Calculated properties

Interstitial He diffusion in gold dialuminide in Fm3̄m (on the way He takes a site of Al and pushes that atom out, at the highest saddle for diffusion in three dimensions, He next to 1 Al and 1 Au, host Al displaced off the lattice sites) was studied in r2SCAN meta-GGA, where its lower vibrational energy ħω of He perpendicular to the migration path (host atoms fixed) equals 53 meV and its higher He vibrational frequency ħω normal to the jump path in a rigid host lattice equals 77 meV.